In4AsP3 (Amm2, #38) was studied in B3LYP, where its net moment equals 0.00 μB/atom.
The (110) surface of Ca2Nb2O7 (C2/m) was studied in r²SCAN, where its ionization energy equals 6.92 eV.
Ca2LaAgF8 (I4/mmm, #139) was studied in r2SCAN+rVV10, where its density equals 4.60 g/cm³, its energy above competing phases equals 49 meV/atom and its cohesive energy equals 5.39 eV/atom.
Within r2SCAN, with independent particles, V7Ge (Im-3m, #229) is found to have a film's extinction coefficient k at 248 nm of 3.20 and a film's refractive index n at 248 nm of 1.83.
CaPdGe (Pnma, #62) was studied in r²SCAN, where its density equals 6.12 g/cm³, its energy above competing phases equals 27 meV/atom, its cohesive energy equals 4.16 eV/atom and its states at Fermi level equals 0.48 per eV per atom.
Within a calculation of effective masses (r2SCAN on HSE06's structure, without spin-orbit coupling), Sr7Mo4O19 (C2/m, #12) is found to have a distance from the electrons' edge to the other spin's of 0.00 eV, an electrons' distance to the next band at their edge of 0.06 eV, a holes' least distance to the next band, among the states near their edge of 0.00 eV, a hole mass in the lightest direction of 7.42 mₑ, a hole mass in the heaviest direction of 15.92 mₑ and a distance from the holes' edge to the other spin's of 0.00 eV.
Within the Bethe-Salpeter equation for an X-ray absorption spectrum (on r2SCAN's bands), X2 phase Y2SiO5 (remark: at one of O's 5 sites) is found to have a cross-section at the first peak of the O K edge by the Bethe-Salpeter equation of 2.03 Mb.
Within r2SCAN+U, Zn3CoFe8O16 (P-4m2) is found to have a largest atomic moment of 4.01 μB, a magnetisation of 0.00 T and a lead of parallel spins over the best other order of -35 meV per magnetic atom.
Hg2P3Cl (C2/c, #15) was studied in r2SCAN+rVV10, where its energy of formation equals -0.31 eV/atom.
Within the Boltzmann equation for a metal (on r2SCAN's electron-phonon coupling, with PBEsol's spin-orbit correction), ScPtGe (Pnma, #62) is found to have a mean free path of electrons at 300 K in r2SCAN, with any correction for spin-orbit coupling of 5.6 nm, a phonon-limited resistivity at 300 K in r2SCAN, with any correction for spin-orbit coupling of 38.67 μΩ cm, a resistivity at 300 K of a square wire 8 nm wide in r2SCAN, with any correction for spin-orbit coupling of 35.0 μΩ cm, a Drude lifetime of the electrons at 300 K in r2SCAN, with any correction for spin-orbit coupling of 9.6 fs, a ratio of the highest to the lowest resistivity by direction in r2SCAN, with any correction for spin-orbit coupling of 2.48 and a phonon-limited resistivity at 300 K along the best direction in r2SCAN, with any correction for spin-orbit coupling of 23.72 μΩ cm.
Within r²SCAN, Zr2CoCuSn2 (P3m1) is found to have a width of the hyperbolic range of photon energy of 0.00 eV, a chroma C* of 2, a lightness L* of 75.6, a redness a* of 0.00, a yellowness b* of 2 and a share of sunlight that a flat surface absorbs of 49 %.
Within r2SCAN+rVV10, pyrite-type ZnSe2 is found to have a density of 6.01 g/cm³, an energy above competing phases of 107 meV/atom and a cohesive energy of 2.81 eV/atom.
Within Boltzmann equation in the hybrid HSE06, double perovskite Sr2AlTaO6 is found to have a share of the lattice thermal conductivity that is tunnelling between modes at 300 K by the Boltzmann equation in HSE06 of 7.74 %, a ratio of the best direction's lattice thermal conductivity to the worst's at 300 K by the Boltzmann equation in HSE06 of 1.00, a lattice thermal conductivity in its worst direction at 300 K by the Boltzmann equation in HSE06 of 8.66 W/(m K), a mean width of the phonons, as a share of their frequency, at 300 K by the Boltzmann equation in HSE06 of 1.97 % and a mean lattice thermal conductivity in HSE06 at 300 K of 8.66 W/(m K).
Within r²SCAN, the (130) facet of β-MoB is found to have a work function of 4.71 eV.
Within r2SCAN+rVV10, CuMg2InS4 (Pmn2_1, #31) is found to have an energy of formation of -1.12 eV/atom.
Y2AuSn (Amm2) was studied in r2SCAN+rVV10, where its bulk modulus equals 81 GPa.
Within r²SCAN, the (213) facet of chalcopyrite ZnSnP2 (remark: may be polar) is found to have a surface energy of 0.98 J/m2.
Within r²SCAN, the (112) facet of BaAu2Sn2 (P4/nmm, #129) is found to have a surface energy of 0.63 J/m2.
trigonal Ge2Sb2Te5 was studied in r2SCAN+rVV10, where its shear modulus equals 21 GPa and its Young's modulus equals 52 GPa.
Mg3HgO4 (Pmn21) was studied in r²SCAN, where its net moment equals 0.00 μB/atom.
Within r²SCAN, SrHfGeO5 (C2/c, #15) is found to have a volume of 14.0 Å³/atom.
Within r2SCAN+DMFT at 600 K with a fixed double counting, Fe2Co3Ga (P-3m1, #164) is found to have a daylight transmittance of a metal's 10 nm film by DMFT of 23 %, a paramagnet's gap in DMFT's optics of 0.0 eV, a weight of the conductivity under 0.5 eV by DMFT, as a share of the bands' of 50 %, an absorption coefficient at 5000 nm by DMFT of 22.9 per μm, a reflectance at 5000 nm by DMFT of 80 % and a solar absorptance of a flat surface by DMFT of 34.9 %.
O3-NaCrO2 was studied in Meep, on r2SCAN+U with the gap of HSE06, where its wire-grid extinction ratio at 193 nm equals 7.6 dB and its wire-grid transmittance at 193 nm equals 56 %.
Within r2SCAN+rVV10, Ag2CdSnTe3Se (Cm) is found to have a lattice thermal conductivity in its best direction at 300 K by the Boltzmann equation in r2SCAN of 0.80 W/(m K).